Computed values

* monoclinic ScAlSi2O7 (C2): PBE0 calculated band gap 7.5 eV
* TiW (Cmmm), +3.6% uniaxial strain along [001], other dimensions held: DFT (PBE) calculated band gap 0.0 eV
* CsO (Immm), at 4 GPa: GLLB-SC calculated band gap 4.7 eV
* rocksalt magnesium selenide: PBE0 calculated band gap 3.3 eV; vs experiment: MgSe (zinc blende, F-43m): band gap 4.05 eV (300 K)